DFT results

As2 In3 P1 (Pmm2, no. 25), biaxially strained by -1% in the (001) plane by GGA-PBEsol (remark: without LO-TO splitting) → highest zone-center phonon frequency 318 cm⁻¹
RuCo2NiSi8 (P4/mmm), at 6 GPa by GFN1-xTB (tight binding) → volume 14 Å³ per atom
C1 Co4 Mn4 N1 (P4/mmm, no. 123) by r²SCAN → net magnetic moment 2.1 μB per atom
TaMoS4 (P-6m2), -2.4% biaxial strain in the (0001) plane by PBE+D3(BJ) → strain normal to the (0001) plane 0.629 %
F6 Na1 Ni1 Tl2 (Fm-3m, no. 225) by PBE+U → net magnetic moment 0.3 μB per atom
Cd2 Cr1 Ge2 (Imm2, no. 44) by BLYP → formation energy 0.3 eV per atom
alpha-cesium lead tribromide, -1.2% uniaxial strain parallel to [110] by GGA-PBE → density 4.455 g/cm³, mean distance to the nearest neighbour 3.240 Å, shortest distance from Br to its first shell of neighbours 2.998 Å, longest distance from Br to its first shell of neighbours 3.005 Å, mean transverse strain 0.449 % [experiment: unstrained CsPbBr3 (orthorhombic, Pnma): density = 4.87 g/cm³ (300 K)]
Cr1 Cs1 F10 Sc2 (Pmma, no. 51) by r²SCAN → largest spin moment on one atom 2.870 μB
NbCrN2 (P4/mmm), -1.5% uniaxial strain along [100] by HSE → calculated band gap 0.0 eV
Pd1 Re1 Te4 (P-3m1, no. 164), pressurized to 6 GPa by rev-vdW-DF2 → volume 23 Å³ per atom
VZr3N4 (Cmmm) by PET-OMat-S (machine-learned potential) → shear modulus (Hill average) 126.2 GPa, Young's modulus (Hill average) 320.9 GPa, Poisson's ratio (Hill average) 0.272, longitudinal speed of sound in a polycrystal 7.628 km/s, transverse speed of sound in a polycrystal 4.272 km/s, elastic Debye temperature 628.5 K
Ge3 Mg1 Rh1 (I4mm, no. 107) by LAK → calculated band gap 0.0 eV
Hf2TiRuN4 (Pmmm) by PET-OMat-S (machine-learned potential) → volume 11 Å³ per atom
Cu1 Ir1 Mn2 (Pmmm, no. 47), -2.4% uniaxial strain parallel to [100] by PET-OMat-S (machine-learned potential) → volume 13 Å³ per atom
Hg1 Pb1 S1 Se1 (P3m1, no. 156) by rev-vdW-DF2 → density 6.578 g/cm³, mean distance to the nearest neighbour 2.686 Å, lattice constant a 4.387 Å, lattice constant c 7.857 Å, mean distance from the Hg site to its 4 nearest neighbours 2.669 Å
Dy2V12AlSn11 (P-6m2) by GGA-PBE → formation energy -0.2 eV per atom
Bi1 Cu1 F4 (Cmmm, no. 65), pressurized to 8 GPa by GGA-PBEsol → lattice constant b 6.825 Å, lattice constant c 3.845 Å, density 6.939 g/cm³, mean distance to the nearest neighbour 2.051 Å, mean distance from the Bi site to its 6 nearest neighbours 2.263 Å
Al2 Ni1 Ru1 (P4/mmm, no. 123) by PET-MAD-S 1.6 (machine-learned potential) → volume 13 Å³ per atom
Al1 Ga1 Li2 O4 (P-3m1, no. 164) by MACE-MPA-0 (machine-learned potential) (remark: without LO-TO splitting) → highest zone-center phonon frequency 902 cm⁻¹
Cu4 Nb1 Ti1 (F-43m, no. 216) by GGA-PBE → density of states within about 0.2 eV of the Fermi level 1.661 states/eV per atom
LiAgSn (P63/mmc) by MACE-MPA-0 (machine-learned potential) → volume 20 Å³ per atom
Al6 Fe4 Mn2 Zr1 (Immm, no. 71) by GGA-PBE → volume 14 Å³ per atom
Cs1 Li1 N2 Sn1 (P-4m2, no. 115), (001) in-plane biaxial strain of +1%, no out-of-plane cell relaxation by GGA-PBEsol → mean electron effective mass 0.20 electron masses
Al2 Ta1 Ti1 (P4/mmm, no. 123) by PET-OMAD-S (machine-learned potential) (remark: without LO-TO splitting) → highest zone-center phonon frequency 317 cm⁻¹
C7 Si6 Sn1 (R3m, no. 160), -1.2% uniaxial strain parallel to [0001] by PET-MAD-S 1.6+D3(BJ) (machine-learned potential) → volume 11 Å³ per atom
Al2 As1 P1 (R3m, no. 160), biaxially strained by +1% in the (0001) plane by GGA-PBEsol → volume 22 Å³ per atom
Ga1 In1 N2 (R-3m, no. 166) by PET-OMat-S (machine-learned potential) → elastic constant C44 89.57 GPa, Poisson's ratio (Hill average) 0.331, longitudinal speed of sound in a polycrystal 5.809 km/s, transverse speed of sound in a polycrystal 2.918 km/s, elastic Debye temperature 432.7 K
Mo1 S8 Ta2 W1 (P3m1, no. 156), biaxially strained by -1% in the (0001) plane by PBE+D3(BJ) → lattice constant a 3.195 Å, lattice constant c 24.11 Å, density 6.997 g/cm³, mean distance to the nearest neighbour 2.427 Å, shortest distance from S to its first shell of neighbours 2.408 Å, longest distance from S to its first shell of neighbours 2.445 Å
Fe2CoPd (P4/mmm), +1.6% uniaxial strain along [100], other dimensions held by GGA-PBE → net magnetic moment 1.9 μB per atom
Cd1 O6 Sc2 Sn1 (P-6m2, no. 187) by SevenNet-l3i5 (machine-learned potential) (remark: without LO-TO splitting) → highest zone-center phonon frequency 666 cm⁻¹
C1 N1 Nb2 (Pm, no. 6), biaxially strained by -3% in the (100) plane by LDA → density of states within about 0.4 eV of the Fermi level 0.377 states/eV per atom
MgCdSn2O6 (R3), at 9 GPa by HSE06@PBE → calculated smallest direct gap 3.527 eV